{"formula": "V_O at the 180° (100) DW in polar o-phase HfO2 (Pca2_1)", "case": "with the tetragonal pattern reversed and the polar layers in register, charge +2, defect at (0.25, 0.25, 0.25) of the non-polar parent's cell, 4-fold O site, one defect per 51 Å² of wall", "xc": "r2SCAN+rVV10", "remark": "not checked against measurements; the wall slides freely from some places; uncorrected for its images' field, which can attract the wall", "binding energy of the defect to the domain wall, positive for attraction [eV]": 0.335}